Calculated properties

Calculations on a boron atom occupying a carbon lattice site in silicon carbide (I4/mmm, no. 139) (1-in-16 doping, with +2% equibiaxial strain parallel to (001)) with PBE+D3(BJ) yield a substitution energy of 0.8 eV.
With PBE, we obtain for Tl substituting for Si (site 2 of 2) in NiSi3P4 (Fmm2) (under +0.75% of biaxial strain in the (110) plane, 1 in 12) (remark: doubtful: it includes the strain energy of another functional's geometry) a substitution energy of 1.9 eV.